DFT results

| crystal | space group | case | theory | result | experiment |
|---|---|---|---|---|---|
| hexagonal lanthanum scandate | P-6m2, No. 187 | - | LDA | elastic constant C13 59.60 GPa; elastic constant C33 359.4 GPa; elastic constant C44 29.33 GPa; Poisson's ratio (Hill average) 0.355; longitudinal speed of sound in a polycrystal 6.429 km/s; transverse speed of sound in a polycrystal 3.052 km/s | - |
| Li2ZrN2 | P-3m1 | +1.6% biaxial strain in the (0001) plane | PBEsol | elastic constant C13 54.00 GPa; elastic constant C33 203.8 GPa; elastic constant C44 105.0 GPa; energy relative to the unstrained cell 6.097 meV/atom; mean in-plane stress, positive in tension 6.046 GPa; Poisson's ratio (Hill average) 0.160 | - |
| hcp technetium | P6_3/mmc, No. 194 | - | PBEsol | elastic constant C13 205.4 GPa; elastic constant C33 589.8 GPa; elastic constant C44 147.0 GPa; Poisson's ratio (Hill average) 0.296; longitudinal speed of sound in a polycrystal 6.801 km/s; transverse speed of sound in a polycrystal 3.660 km/s | Poisson's ratio = 0.309 (hcp, polycrystal, 298 K), longitudinal speed of sound = 6220 m/s (hcp, polycrystal, 298 K), transverse speed of sound = 3270 m/s (hcp, polycrystal, 298 K) |
| hexagonal BiPd | P6_3/mmc, No. 194 | - | PBEsol | elastic constant C13 90.49 GPa; elastic constant C33 137.8 GPa; elastic constant C44 42.06 GPa; Poisson's ratio (Hill average) 0.386; longitudinal speed of sound in a polycrystal 3.445 km/s; transverse speed of sound in a polycrystal 1.484 km/s | - |
| rhombohedral AlBNAs | R3m, No. 160 | - | rev-vdW-DF2 | elastic constant C13 46.62 GPa; elastic constant C33 345.0 GPa; elastic constant C44 71.66 GPa; Poisson's ratio (Hill average) 0.215; longitudinal speed of sound in a polycrystal 8.260 km/s; transverse speed of sound in a polycrystal 4.974 km/s | - |
| MoW2 | I4/mmm | - | PBEsol | elastic constant C13 201.5 GPa; elastic constant C33 532.1 GPa; elastic constant C44 135.7 GPa; Poisson's ratio (Hill average) 0.297; longitudinal speed of sound in a polycrystal 5.547 km/s; transverse speed of sound in a polycrystal 2.982 km/s | - |